DFT results

We ran one-shot HSE06 on r²SCAN+rVV10 orbitals and geometries on an unsupported 8-cation-layer Hf<sub>0.5</sub>Zr<sub>0.5</sub>O<sub>2</sub> (110) slab cleaved from the monoclinic P21/c phase (layered Hf/Zr ordering, 3 adsorbed HF per face, 38 Å² surface cell) (remark: not checked against measurements) and found that its surface energy (mean of both faces, relative to the crystal and free HF at 0 K) is -0.86 J/m2, its energy relative to the bulk monoclinic (P21/c) phase and free HF at 0 K is -257.1 meV per cation, its energy of the crystal that it was cut from relative to the bulk monoclinic (P21/c) phase is 0.1 meV per cation and its energy change from the bare film (per HF taken up, negative if favorable) is -1.833 eV.